First-principles data

## chlorine transfer to the surface (MoO2Cl2* → MoO2Cl* + Cl*) on tetragonal MoSi2(112) with Si termination and an initial Si adatom density of 16.9 nm⁻², lateral cell area: 1.24 nm²
RPBE//rev-vdW-DF2 results
remark: the surface itself rearranges; the layer rearranges into a lower form than its reference; the layer has a lower arrangement that the search missed; counts from the reactant's rearranged layer
E_TS − E_IS, with the adsorbed reactant as initial state: 0.28 eV

## decomposition of surface-bound CH2C(C)C(C)CH2O to surface-bound CH2C(C)C(C)CHO and hydrogen adatom on Ru(0001)
RPBE//rev-vdW-DF2 results
E_TS − E_IS, with the adsorbed reactant as initial state: 1.03 eV

## reaction MoCp2* → Mo(cyclo[CCHCHCHCH])(Cp)* + H* on Mo(321)
RPBE//rev-vdW-DF2 results
E_TS − E_IS, with the adsorbed reactant as initial state: 0.53 eV

## H atom transfer from adsorbed COH to the Si-terminated C54-TiSi2(111) surface, leaving CO*
RPBE//rev-vdW-DF2 results
E_TS − E_IS, with the adsorbed reactant as initial state: 0.73 eV

## loss of one F atom from adsorbed SiClF3 to the surface, forming SiClF2* and F*, on Si-terminated NiSi2(111)
optB88-vdW//rev-vdW-DF2 results
remark: the same calculation in rev-vdW-DF2 missed its lab check
E_TS − E_IS, with the adsorbed reactant as initial state: 0.92 eV
E_TS relative to the gas-phase reactant: 0.58 eV

## SiFI3* ⟶ SiI3* + F* at the Si-terminated (011) facet of PtSi (lattice constants b < a < c)
RPBE//rev-vdW-DF2 results
remark: a pose with a barely broken bond is lower; the path may rise further; only an estimate, as no saddle converged; further bonds break past the saddle; the reactant is unbound in this method, so this means little
E_TS − E_IS, with the adsorbed reactant as initial state: 0.30 eV

## reaction Mo((CH3)3CN)2(N(CH3)2)(NH3)* → Mo((CH3)3CN)2(N(CH3)2)* + NH3* on Mo/N-terminated β-Mo2N(001)
RPBE//rev-vdW-DF2 results
remark: the program warned about an electronic state; the barrier may be too low, as DFT didn't follow the whole path
E_TS − E_IS, with the adsorbed reactant as initial state: 0.20 eV

## CH3C(CH3)N(ads) → CH3C(CH2)N(ads) + H(ads) on CoSi(100) with mixed Co/Si termination
RPBE//rev-vdW-DF2 results
E_TS − E_IS, with the adsorbed reactant as initial state: 1.30 eV